Crystal & Space group & Functional & Net moment [μB per atom] \\
\hline
orthorhombic YPdH3 & Cmcm & r2SCAN & 0.00 \\